When Sc3CoAl3Ge2 (space group P-62m) is calculated with PET-OMat-S (machine-learned potential), the shear modulus (Hill average) is 72.75 GPa, the Young's modulus (Hill average) is 175.6 GPa, the elastic constant C11 is 183.8 GPa, the elastic constant C12 is 51.73 GPa, the elastic constant C13 is 63.19 GPa and the elastic constant C33 is 173.8 GPa.
When AlHfTi2N4 (space group P2/m, no. 10) is calculated with PET-OMat-S (machine-learned potential), the shear modulus (Hill average) is 158.8 GPa, the Young's modulus (Hill average) is 393.1 GPa, the Poisson's ratio (Hill average) is 0.237, the longitudinal speed of sound in a polycrystal is 7.885 km/s, the transverse speed of sound in a polycrystal is 4.627 km/s and the elastic Debye temperature is 709.0 K.
When Ag5Cu3 (space group P2/m, no. 10) is calculated with EAM (force field), the shear modulus (Hill average) is 31.63 GPa, the Young's modulus (Hill average) is 87.31 GPa, the Poisson's ratio (Hill average) is 0.380, the longitudinal speed of sound in a polycrystal is 4.044 km/s, the transverse speed of sound in a polycrystal is 1.779 km/s and the elastic Debye temperature is 241.6 K.
We ran PET-OMat-S (machine-learned potential) on In7AlSb8 (space group Amm2) and found that its shear modulus (Hill average) is 17.67 GPa, its Young's modulus (Hill average) is 46.44 GPa, its Poisson's ratio (Hill average) is 0.314, its Vickers hardness (empirical estimate) is 2.668 GPa, its longitudinal speed of sound in a polycrystal is 3.525 km/s and its transverse speed of sound in a polycrystal is 1.835 km/s.
We ran SevenNet-0 (machine-learned potential) on Bi2CF2 (space group P-3m1, no. 164) and found that its shear modulus (Hill average) is 20.86 GPa, its Young's modulus (Hill average) is 52.35 GPa, its elastic constant C11 is 89.93 GPa, its elastic constant C12 is 42.31 GPa, its elastic constant C13 is 19.74 GPa and its elastic constant C33 is 31.97 GPa.
When LaAuSe2 (space group Pc, no. 7) is calculated with MACE-MPA-0+D3(BJ) (machine-learned potential), the shear modulus (Hill average) is 7.78 GPa, the Young's modulus (Hill average) is 21.60 GPa, the Poisson's ratio (Hill average) is 0.388, the longitudinal speed of sound in a polycrystal is 2.503 km/s, the transverse speed of sound in a polycrystal is 1.071 km/s and the elastic Debye temperature is 115.7 K.
When AgAlGeSe4 (space group I-4, no. 82) is calculated with DFT-r2SCAN, the shear modulus (Hill average) is 18.64 GPa, the Young's modulus (Hill average) is 47.75 GPa, the elastic constant C11 is 52.90 GPa, the elastic constant C12 is 21.55 GPa and the elastic constant C13 is 32.09 GPa.
When LuS2 (space group C2/m) is calculated with MACE-MPA-0 (machine-learned potential), the shear modulus (Hill average) is 31.69 GPa, the Young's modulus (Hill average) is 83.81 GPa, the Poisson's ratio (Hill average) is 0.322, the longitudinal speed of sound in a polycrystal is 4.469 km/s, the transverse speed of sound in a polycrystal is 2.288 km/s and the elastic Debye temperature is 272.9 K.
When H4GeNCl3 (space group R3, no. 146) is calculated with r2SCAN+rVV10, the shear modulus (Hill average) is 6.67 GPa, the Young's modulus (Hill average) is 17.04 GPa, the elastic constant C11 is 28.56 GPa, the elastic constant C12 is 13.43 GPa and the elastic constant C13 is 9.33 GPa.
We ran DFT-PBEsol on NbCuAl (space group Imma, no. 74) (on the lattice of ZrCuAl) and found that its shear modulus (Hill average) is 74.72 GPa, its Young's modulus (Hill average) is 181.2 GPa, its Poisson's ratio (Hill average) is 0.212, its longitudinal speed of sound in a polycrystal is 5.653 km/s, its transverse speed of sound in a polycrystal is 3.417 km/s and its elastic Debye temperature is 447.5 K.
When Na2ReF6 (space group P-3m1, no. 164) is calculated with SevenNet-0+D3(BJ) (machine-learned potential) (remark: doubtful: the cell is unstable against strain in DFT), the shear modulus (Hill average) is 6.60 GPa, the Young's modulus (Hill average) is 18.93 GPa, the elastic constant C11 is 81.68 GPa, the elastic constant C12 is 40.43 GPa, the elastic constant C13 is 39.09 GPa and the elastic constant C33 is 47.38 GPa.
When AgScTe2 (space group I-42d) is calculated with DFT-PBEsol, the shear modulus (Hill average) is 5.37 GPa, the Young's modulus (Hill average) is 15.49 GPa, the elastic constant C11 is 50.35 GPa, the elastic constant C12 is 40.97 GPa and the elastic constant C13 is 43.08 GPa.
We ran PET-OMat-S (machine-learned potential) on LaLuBi2 (space group P4/mmm) and found that its shear modulus (Hill average) is 23.79 GPa, its Young's modulus (Hill average) is 61.29 GPa, its elastic constant C11 is 80.35 GPa, its elastic constant C12 is 50.16 GPa, its elastic constant C13 is 14.09 GPa and its elastic constant C33 is 116.2 GPa.
When Zn8SSe2Te5 (space group Pmm2, no. 25) is calculated with Stillinger-Weber (force field), the shear modulus (Hill average) is 29.64 GPa, the Young's modulus (Hill average) is 78.47 GPa, the Poisson's ratio (Hill average) is 0.324, the longitudinal speed of sound in a polycrystal is 4.582 km/s, the transverse speed of sound in a polycrystal is 2.340 km/s and the elastic Debye temperature is 263.8 K.
We ran PET-MAD-S 1.6 (machine-learned potential) on ZrGa6 (space group Fm-3m, no. 225) and found that its shear modulus (Hill average) is 45.08 GPa, its Young's modulus (Hill average) is 112.2 GPa, its elastic constant C11 is 131.7 GPa, its elastic constant C12 is 43.59 GPa, its elastic constant C44 is 45.77 GPa and its Poisson's ratio (Hill average) is 0.244.
We ran MACE-MPA-0 (machine-learned potential) on SrCu2Se4 (space group I41/a) and found that its shear modulus (Hill average) is 12.53 GPa, its Young's modulus (Hill average) is 34.28 GPa, its elastic constant C11 is 57.53 GPa, its elastic constant C12 is 31.97 GPa, its elastic constant C13 is 30.31 GPa and its elastic constant C33 is 98.01 GPa.
We ran SevenNet-0 (machine-learned potential) on Hf5Ni3 (space group P4/mmm, no. 123) and found that its shear modulus (Hill average) is 21.36 GPa, its Young's modulus (Hill average) is 60.72 GPa, its elastic constant C11 is 162.0 GPa, its elastic constant C12 is 118.0 GPa, its elastic constant C13 is 109.2 GPa and its elastic constant C33 is 166.9 GPa.
When HfMgTi2Sb2 (space group I4mm, no. 107) (on the lattice of HfMgTi2Bi2) is calculated with DFT-r2SCAN, the shear modulus (Hill average) is 35.04 GPa, the Young's modulus (Hill average) is 89.56 GPa, the elastic constant C11 is 101.4 GPa, the elastic constant C12 is 46.66 GPa, the elastic constant C13 is 43.63 GPa and the elastic constant C33 is 138.8 GPa.
When Ti2Si2O7 (space group C2/m, no. 12) is calculated with MACE-MPA-0 (machine-learned potential), the shear modulus (Hill average) is 45.79 GPa, the Young's modulus (Hill average) is 125.3 GPa, the Poisson's ratio (Hill average) is 0.369, the longitudinal speed of sound in a polycrystal is 7.897 km/s, the transverse speed of sound in a polycrystal is 3.602 km/s and the elastic Debye temperature is 538.9 K.
We ran SevenNet-l3i5 (machine-learned potential) on Mo5W4Al (space group P4/mmm, no. 123) and found that its shear modulus (Hill average) is 63.36 GPa, its Young's modulus (Hill average) is 175.0 GPa, its elastic constant C11 is 340.7 GPa, its elastic constant C12 is 209.0 GPa, its elastic constant C13 is 202.4 GPa and its elastic constant C33 is 299.1 GPa.
When NaAg3HfTe4 (space group P-43m, no. 215) is calculated with PET-MAD-S 1.6 (machine-learned potential), the shear modulus (Hill average) is 7.72 GPa, the Young's modulus (Hill average) is 21.29 GPa, the elastic constant C11 is 41.10 GPa, the elastic constant C12 is 23.61 GPa, the elastic constant C44 is 7.10 GPa and the Poisson's ratio (Hill average) is 0.380.
We ran DFT-r2SCAN on ScAgIn2 (space group Fm-3m, no. 225) and found that its shear modulus (Hill average) is 18.65 GPa, its Young's modulus (Hill average) is 51.39 GPa, its elastic constant C11 is 90.69 GPa, its elastic constant C12 is 59.99 GPa, its elastic constant C44 is 21.23 GPa and its Poisson's ratio (Hill average) is 0.378.
When CdHfN2 (space group I41/amd) is calculated with DFT-r2SCAN, the shear modulus (Hill average) is 97.52 GPa, the Young's modulus (Hill average) is 250.4 GPa, the elastic constant C11 is 357.6 GPa, the elastic constant C12 is 174.3 GPa and the elastic constant C13 is 137.8 GPa.
We ran SevenNet-l3i5 (machine-learned potential) on Ni3AuCu2Sn2 (space group Amm2, no. 38) and found that its shear modulus (Hill average) is 29.46 GPa, its Young's modulus (Hill average) is 82.17 GPa, its Poisson's ratio (Hill average) is 0.395, its longitudinal speed of sound in a polycrystal is 4.014 km/s, its transverse speed of sound in a polycrystal is 1.673 km/s and its elastic Debye temperature is 230.8 K.